r2SCAN+rVV10 predicts that a Si dangling bond (backed by three O) near the interface of SiO2 on the polar faces of 4H-SiC (4.6 Å into the amorphous SiO2 from interface 1, the Si face, (0001), of 4H-SiC against SiO2, total charge 0, reaction: Si-Cl + H2O → Si-OH + HCl) (remark: one path at one site in one model; an end point may not be fully relaxed; the path dips below its end; the products have a lower arrangement; not checked against measurements) has an E_final − [E(isolated neutral passivated site) + E(H2O, gas)] of -0.40 eV. r2SCAN meta-GGA predicts that Si dangling-bond defect of the N_2O≡Si type near the interface of Si4O5N2 on Si(001) (4.1 Å into the amorphous Si4O5N2 from interface 1, total charge 0, reaction: Si-F + H2O → Si-OH + HF) (remark: one path at one site in one model; an end point may not be fully relaxed; the path dips below its end; the products have a lower arrangement; not checked against measurements) has an E_final − [E(isolated neutral passivated site) + E(H2O, gas)] of 0.60 eV. HSE06 hybrid DFT predicts that Ge dangling bond back-bonded to two Ge and one O near the GeO2/Ge(001) interface (0.9 Å into the Ge from interface 1, total charge 0, reaction: Ge-H + H2O → Ge-OH + H2) (remark: one path at one site in one model; an end point may not be fully relaxed; the products have a lower arrangement; not checked against measurements) has an E_final − [E(isolated neutral passivated site) + E(H2O, gas)] of 0.90 eV.